DFT results

| crystal | symmetry | case | method | remark | ⁷⁵As NQCC [MHz] | atomic spin population (Voronoi partitioning) [electrons] |
|---|---|---|---|---|---|---|
| zincblende GaAs | F-43m | Si at the Ga position complexed with a vacancy on the As sublattice, charge +1, spin 1/2, about Cs symmetry, nucleus: As with 1 Si at 2.39 Å and 3 Ga at 2.49 Å, 2.39 Å from the atom with the most spin | r²SCAN on HSE06 geometries | this charge is never the stable one | 58.8 | 0.042 |